DFT results

Calculations on the reaction SiH3Cl(g) → SiH3* + Cl* (dissociative adsorption) at the two atoms of the upper terrace's last dimer (bare Si and bare Si) on 2×1-reconstructed Si(001) with rebonded SB steps, otherwise H-terminated (slab model with a 4.73 nm² lateral cell) with r2SCAN+rVV10 yield a Si-Si distance at the transition state (a bond that the reaction forms) of 3.06 Å, a Cl-Si distance at the transition state (a bond that the reaction forms) of 2.39 Å, a Si-Cl distance at the transition state (a bond that the reaction breaks) of 2.20 Å and a lower bound on the transition state's imaginary frequency of 128 cm-1.